Simulation summary

LDA run on AlVN2 (space group P-4m2) finished: calculated band gap = 0.00 eV
PBE run on NaNCO (space group R3m) finished: calculated band gap = 4.46 eV